Calculations on Hg3As2 (space group Pn-3m) with PBEsol yield an average volume per atom of 26.6 A^3/atom.